First-principles data

Formula & Case & Method & Remark & Result \\
\hline
the aqueous cleavage of the Si-O bond of SiF-O at a corner of the cube Si8O12, whose other corners bear H (a cluster model of SiO2) by HF2⁻ & 3 further explicit waters, etchant at 1 mol/L, associative path & ωB97M-V/C-PCM//B3LYP-D4 & this method missed its lab check; the change with temperature is unreliable & log10 of the reaction rate per bond in 1/s from the Eyring equation at 80 °C with 1 M etchant 3.8 \\
reaction in water in which HF, acting with HCl, cleaves the Si–N bond of a Si(CH$_3$)(OH)$_2$-NHSiH$_3$ cluster used to model SiCN & microsolvated by 3 additional H2O, c(preassociated etchant) = 1 mol/L, associative path & PBE0-D3(BJ)/SMD//B3LYP-D4 & this method missed its lab check; the change with temperature is unreliable; ωB97M-V's Si-N barriers are far below those from measured etch rates & log10 of the per-bond transition state theory rate in s⁻¹ at 80 °C with 1 M preformed etchant complex 7.1 \\
hydrolysis of the Ga–N bond in the GaN cluster model GaF$_2$(H$_2$O)-NHGa(OH)$_2$(H$_2$O) by H2O in aqueous solution & +3 explicit H2O, pure H2O, hydrolysis & LC-ωPBE-D3(BJ)/SMD//B3LYP-D4 & this method missed its lab check; the change with temperature is unreliable; the metal has fewer neighbors than in many solids, so may react far more easily than its film; the metal may hold too few waters; ωB97M-V's barriers on metals are below measured ones; forms with a further bridge, which can be much lower, were left out & decadic logarithm of the Eyring–Polanyi rate per bond in s⁻¹ at 80 °C in neat water 3.5; decadic logarithm of the Eyring–Polanyi rate per bond in s⁻¹ at 160 °C in neat water 3.5 \\
hydrolysis of the Si–O bond in the SiO$_2$ cluster model Si(OH)F$_2$-OSiH$_3$ by H2O in aqueous solution & no additional explicit H2O molecules, 1 mol/L etchant, associative route & LC-ωPBE-D3(BJ)/SMD//B3LYP-D4 & this method missed its lab check; the change with temperature is unreliable & decadic logarithm of the Eyring–Polanyi rate per bond in s⁻¹ at 80 °C in neat water -5.5; decadic logarithm of the Eyring–Polanyi rate per bond in s⁻¹ at 160 °C in neat water -3.1 \\
H$_3$O⁺-mediated Si–Ge bond hydrolysis in SiH(GeH$_3$)(OH)–GeH$_3$ (SiGe cluster model) in aqueous solution & adduct-free direct pathway, 1 M etchant, 3 added explicit waters & PBE0-D3(BJ)/SMD//B3LYP-D4 & this method missed its lab check; the change with temperature is unreliable; probably too high, as the hydronium must stay beside the bond; ωB97M-V's barriers for Ge and SiGe are far above those from measured etch rates & log10 of the reaction rate per bond in 1/s from the Eyring equation at 80 °C with 1 M etchant -9.0; log10 of the reaction rate per bond in 1/s from the Eyring equation at 160 °C with 1 M etchant -7.0 \\
Si–O bond cleavage in Si(OH)F$_2$-OH by HF with H$_3$O⁺ in aqueous solution & microsolvated by 3 additional H2O, c(preassociated etchant) = 1 mol/L, associative path & PBE0-D3(BJ)/SMD//B3LYP-D4 & this method missed its lab check & log10 of the per-bond transition state theory rate in s⁻¹ at 25 °C with 1 M preformed etchant complex 4.4 \\
wet-etch cleavage of the Si-C bond of SiF$_3$-CH$_2$F by OH⁻ in water (cluster stand-in for an as-deposited or plasma-exposed low-k film) & 3 added explicit waters, c(etchant) = 1 mol/L, along the associative path & PBE0-D3(BJ)/SMD//B3LYP-D4 & this method missed its lab check; the change with temperature is unreliable & log10 of the reaction rate per bond in 1/s from the Eyring equation at 80 °C with 1 M etchant -7.0 \\
the aqueous cleavage of the Si-C bond of SiF3-C6H5 (a cluster model of a low-k film, as made or after a plasma) by OH⁻ & 3 further explicit waters, etchant at 1 mol/L, associative path & ωB97M-V/C-PCM//B3LYP-D4 & this method missed its lab check; the change with temperature is unreliable & log10 of the reaction rate per bond in 1/s from the Eyring equation at 80 °C with 1 M etchant -5.9 \\
cleavage of the Al–O bond by HF in water for the Al(OH)F(H$_2$O)-OAl(OH)$_2$(H$_2$O) cluster model of Al$_2$O$_3$ & 3 extra explicit H2O, [etchant] = 1 M, incoming ligand coordinates to the metal first & ωB97M-V/C-PCM//B3LYP-D4 & this method missed its lab check; the change with temperature is unreliable; the metal has fewer neighbors than in many solids, so may react far more easily than its film; the metal may hold too few waters; ωB97M-V's barriers on metals are below measured ones; forms with a further bridge, which can be much lower, were left out & log10 of the reaction rate per bond in 1/s from the Eyring equation at 80 °C with 1 M etchant 4.5 \\
Si(OH)$_3$-Si(GeH$_3$)$_3$ as a SiGe cluster model, Si-Si bond oxidized by CH3CO3H(aq) & multistep oxidation in 1 M etchant with 3 extra explicit solvent waters & ωB97M-V/C-PCM//B3LYP-D4 & this method missed its lab check; the change with temperature is unreliable & log10 of the reaction rate per bond in 1/s from the Eyring equation at 80 °C with 1 M etchant -1.8 \\
the aqueous cleavage of the Si-O bond of Si(OSiH3)(OH)2-OH (a cluster model of SiO2) by H2PO4⁻ & 3 further explicit waters, etchant at 1 mol/L, associative path & LC-ωPBE-D3(BJ)/SMD//B3LYP-D4 & this method missed its lab check; the change with temperature is unreliable & log10 of the reaction rate per bond in 1/s from the Eyring equation at 80 °C with 1 M etchant 4.0; log10 of the reaction rate per bond in 1/s from the Eyring equation at 160 °C with 1 M etchant 3.8 \\
the aqueous cleavage of the Si-H bond of Si(SiH3)(OH)2-H (a cluster model of silicon) by F⁻ with NH4⁺ & 3 further explicit waters, etchant at 1 mol/L, its parts already together, associative path & PBE0-D3(BJ)/SMD//B3LYP-D4 & this method missed its lab check; the change with temperature is unreliable & log10 of the per-bond transition state theory rate in s⁻¹ at 80 °C with 1 M preformed etchant complex 3.1 \\
aqueous oxidation of the Si-B bond of Si(OH)3-BH3⁻ (a cluster model of boron-doped silicon) by HO2⁻ & microsolvated by 3 additional waters, 1 mol/L etchant, concerted oxidation & r2SCAN-D4/SMD//B3LYP-D4 & this method missed its lab check; the change with temperature is unreliable; continuum solvation is poor at so high a charge & log10 of the reaction rate per bond in 1/s from the Eyring equation at 80 °C with 1 M etchant 5.9 \\
the aqueous cleavage of the Ti-N bond of Ti(OH)3-NHTi(OH)3 (a cluster model of the oxidised surface of a nitride of Ti) by NH2OH (by its O) & 3 further explicit waters, etchant at 1 mol/L, a path on which the metal first binds the new group & PBE0-D3(BJ)/SMD//B3LYP-D4 & this method missed its lab check; the change with temperature is unreliable; rough, as its top isn't a saddle; the metal has fewer neighbors than in many solids, so may react far more easily than its film; the metal may hold too few waters; ωB97M-V's barriers on metals are below measured ones; forms with a further bridge, which can be much lower, were left out & log10 of the reaction rate per bond in 1/s from the Eyring equation at 80 °C with 1 M etchant 10.5 \\
Si-Cl hydrolysis of Si(SiH$_3$)$_3$-Cl by H2O (halogen-etched Si cluster model, aqueous) & direct reaction in pure water with 6 more waters included explicitly, no intermediate adduct & LC-ωPBE-D3(BJ)/SMD//B3LYP-D4 & this method missed its lab check; the change with temperature is unreliable & decadic logarithm of the Eyring–Polanyi rate per bond in s⁻¹ at 80 °C in neat water 6.9; decadic logarithm of the Eyring–Polanyi rate per bond in s⁻¹ at 160 °C in neat water 6.4 \\
hydrolysis of the Sc–O bond in the Sc$_2$O$_3$ cluster model ScCl$_2$(H$_2$O)-OSc(OH)$_2$(H$_2$O) by H2O in aqueous solution & +3 explicit H2O, pure H2O, hydrolysis & r2SCAN-D4/SMD//B3LYP-D4 & this method missed its lab check; the change with temperature is unreliable; the metal has fewer neighbors than in many solids, so may react far more easily than its film; the metal may hold too few waters; ωB97M-V's barriers on metals are below measured ones; forms with a further bridge, which can be much lower, were left out & decadic logarithm of the Eyring–Polanyi rate per bond in s⁻¹ at 80 °C in neat water 5.3; decadic logarithm of the Eyring–Polanyi rate per bond in s⁻¹ at 160 °C in neat water 6.4 \\
the aqueous oxidation of the Si-P bond of Si(OH)3-PH2 (a cluster model of phosphorus-doped silicon) by HO2⁻ & 3 further explicit waters, etchant at 1 mol/L, multistep oxidation & PBE0-D3(BJ)/SMD//B3LYP-D4 & this method missed its lab check; the change with temperature is unreliable & log10 of the reaction rate per bond in 1/s from the Eyring equation at 80 °C with 1 M etchant 5.5 \\
the aqueous cleavage of the Si-N bond of Si(NH2)2(OH)-NHSiH3 (a cluster model of silicon nitride) by water & no further explicit waters, etchant at 1 mol/L, associative path & r2SCAN-D4/SMD//B3LYP-D4 & this method missed its lab check; the change with temperature is unreliable; probably overstates the barrier, as another protonated group would leave first; ωB97M-V's Si-N barriers are far below those from measured etch rates & decadic logarithm of the Eyring–Polanyi rate per bond in s⁻¹ at 80 °C in neat water -0.6; decadic logarithm of the Eyring–Polanyi rate per bond in s⁻¹ at 160 °C in neat water 1.0 \\
the aqueous cleavage of the In-N bond of InCl2(H2O)-NHIn(OH)2(H2O) (a cluster model of InN) by HF & 3 further explicit waters, etchant at 1 mol/L, a path on which the metal first binds the new group & PBE0-D3(BJ)/SMD//B3LYP-D4 & this method missed its lab check; the change with temperature is unreliable; the metal has fewer neighbors than in many solids, so may react far more easily than its film; the metal may hold too few waters; ωB97M-V's barriers on metals are below measured ones; forms with a further bridge, which can be much lower, were left out & log10 of the reaction rate per bond in 1/s from the Eyring equation at 80 °C with 1 M etchant 4.0 \\
Si-N bond breaking by H2O (aqueous, Si3N4 cluster model Si(NH$_2$)$_3$-NH$_2$) & no additional explicit H2O molecules, 1 mol/L etchant, associative route & LC-ωPBE-D3(BJ)/SMD//B3LYP-D4 & this method missed its lab check; the change with temperature is unreliable; ωB97M-V's Si-N barriers are far below those from measured etch rates & decadic logarithm of the Eyring–Polanyi rate per bond in s⁻¹ at 80 °C in neat water -2.5; decadic logarithm of the Eyring–Polanyi rate per bond in s⁻¹ at 160 °C in neat water -0.4 \\
breaking of the Si-N bond of Si(SiH$_3$)$_2$(NH$_2$)-NHSiH$_3$ by HF$_2$⁻ in water (silicon-rich nitride cluster model) & 3 added explicit waters, c(etchant) = 1 mol/L, along the associative path & r2SCAN-D4/SMD//B3LYP-D4 & this method missed its lab check; the change with temperature is unreliable; probably overstates the barrier, as another protonated group would leave first; ωB97M-V's Si-N barriers are far below those from measured etch rates & log10 of the reaction rate per bond in 1/s from the Eyring equation at 80 °C with 1 M etchant 4.7 \\
cleavage of the Si–O bond by H$_3$PO$_4$ in water for the SiF$_3$-OSi(OH)$_3$ cluster model of SiO$_2$ & no additional explicit H2O molecules, 1 mol/L etchant, associative route & PBE0-D3(BJ)/SMD//B3LYP-D4 & this method missed its lab check; the change with temperature is unreliable & log10 of the reaction rate per bond in 1/s from the Eyring equation at 80 °C with 1 M etchant 2.8; log10 of the reaction rate per bond in 1/s from the Eyring equation at 160 °C with 1 M etchant 2.9 \\
the aqueous cleavage of the W-O bond of WO2(OH)-OWO2OH (a cluster model of WO3) by acid hydrolysis with H3O⁺ & no further explicit waters, etchant at 1 mol/L, hydrolysis & ωB97M-V/C-PCM//B3LYP-D4 & this method missed its lab check; the change with temperature is unreliable; rough, as its top isn't a saddle; the metal has fewer neighbors than in many solids, so may react far more easily than its film; the metal may hold too few waters; with so few waters the barrier may be far off; ωB97M-V's barriers on metals are below measured ones; forms with a further bridge, which can be much lower, were left out & log10 of the reaction rate per bond in 1/s from the Eyring equation at 80 °C with 1 M etchant 1.8; log10 of the reaction rate per bond in 1/s from the Eyring equation at 160 °C with 1 M etchant 2.6 \\
silicon–oxygen bond rupture by the combined action of HF and HCl in water for the Si(OSiH$_3$)(CH$_3$)$_2$–OSiH$_3$ cluster representing a low-k organosilicate & microsolvated by 3 additional H2O, c(preassociated etchant) = 1 mol/L, associative path & PBE0-D3(BJ)/SMD//B3LYP-D4 & this method missed its lab check; the change with temperature is unreliable & log10 of the per-bond transition state theory rate in s⁻¹ at 80 °C with 1 M preformed etchant complex -1.0 \\
oxidation of the Si–H bond in the silicon cluster model SiH(SiH$_3$)$_2$–H by aqueous H$_2$O$_2$ & multistep oxidation in 1 M etchant with 6 extra explicit solvent waters & PBE0-D3(BJ)/SMD//B3LYP-D4 & this method missed its lab check; the change with temperature is unreliable & log10 of the reaction rate per bond in 1/s from the Eyring equation at 80 °C with 1 M etchant -8.1 \\
acid-mediated hydrolysis of the silicon–bromine bond by aqueous H$_3$O⁺ on a halogen-etched silicon surface modeled as a Si(SiH$_3$)$_3$–Br cluster & 3 added explicit waters, c(etchant) = 1 mol/L, along the associative path & PBE0-D3(BJ)/SMD//B3LYP-D4 & this method missed its lab check; rough, as its top isn't a saddle; probably too high, as the hydronium must stay beside the bond & log10 of the reaction rate per bond in 1/s from the Eyring equation at 25 °C with 1 M etchant -2.5 \\
OH⁻-mediated Ge–Si bond scission in the SiGe model cluster GeH$_2$(SiH$_3$)-SiH$_3$ in water & 1 M etchant, no further explicit water, direct path not via an adduct & LC-ωPBE-D3(BJ)/SMD//B3LYP-D4 & this method missed its lab check; the change with temperature is unreliable; with so few waters the barrier may be far off; ωB97M-V's barriers for Ge and SiGe are far above those from measured etch rates & log10 of the reaction rate per bond in 1/s from the Eyring equation at 80 °C with 1 M etchant -0.7 \\
splitting of Si(OH)$_2$F–CH$_3$ (a cluster mimicking low-k organosilica) at the Si–C bond by H$_3$PO$_4$ under aqueous conditions & 3 added explicit waters, c(etchant) = 1 mol/L, along the associative path & LC-ωPBE-D3(BJ)/SMD//B3LYP-D4 & this method missed its lab check; the change with temperature is unreliable & log10 of the reaction rate per bond in 1/s from the Eyring equation at 80 °C with 1 M etchant -13.3; log10 of the reaction rate per bond in 1/s from the Eyring equation at 160 °C with 1 M etchant -10.6 \\
reaction Ge(GeH$_3$)(OH)$_2$-GeH$_3$ + H2O (Ge-Ge cleavage, aqueous, Ge cluster model) & microsolvated with 1 extra H2O, in neat H2O, adduct-free direct route & PBE0-D3(BJ)/SMD//B3LYP-D4 & this method missed its lab check; the change with temperature is unreliable; ωB97M-V's barriers for Ge and SiGe are far above those from measured etch rates & decadic logarithm of the Eyring–Polanyi rate per bond in s⁻¹ at 80 °C in neat water -10.7; decadic logarithm of the Eyring–Polanyi rate per bond in s⁻¹ at 160 °C in neat water -7.6 \\
OH⁻ cleavage of the Si-O bond in Si(OSiH$_3$)(OH)$_2$-OH, a cluster model of SiO$_2$, in aqueous solution & 3 added explicit waters, c(etchant) = 1 mol/L, along the associative path & r2SCAN-D4/SMD//B3LYP-D4 & this method missed its lab check; the change with temperature is unreliable & log10 of the reaction rate per bond in 1/s from the Eyring equation at 80 °C with 1 M etchant 4.4 \\
HF$_2$⁻-mediated Ge–O bond scission in the GeO$_2$ model cluster Ge(OH)$_3$-OGe(OH)$_3$ in water & 6 added explicit waters, c(etchant) = 1 mol/L, along the associative path & r2SCAN-D4/SMD//B3LYP-D4 & this method missed its lab check; the change with temperature is unreliable & log10 of the reaction rate per bond in 1/s from the Eyring equation at 80 °C with 1 M etchant 9.7 \\
cleavage of the Cd–Te bond by HCl in water for the Cd(OH)(H$_2$O)$_2$-TeH cluster model of CdTe & reactants plus 3 explicit H2O, preformed etchant complex conc. 1 M, incoming group attaches to the metal first & LC-ωPBE-D3(BJ)/SMD//B3LYP-D4 & this method missed its lab check; the change with temperature is unreliable; the metal has fewer neighbors than in many solids, so may react far more easily than its film; the metal may hold too few waters; ωB97M-V's barriers on metals are below measured ones & log10 of the per-bond transition state theory rate in s⁻¹ at 80 °C with 1 M preformed etchant complex 4.5 \\